Simulation summary

Co$_5$Cu in P$\bar{6}$2m, #189, +3.6% strain along [1$\bar{1}$00], no Poisson relaxation | PBEsol | computed band gap E$_g$ 0.0 eV
CdHgSeTe in P3m1, #156 | PW91+U | computed band gap E$_g$ 0.0 eV